According to r²SCAN, the (170) surface of YCuSi2 [Cmcm] has a work function of 4.20 eV.
At the r²SCAN level, the (10-12) face of hexagonal Laves phase Ir<sub>2</sub>Mg shows a work function of 4.53 eV.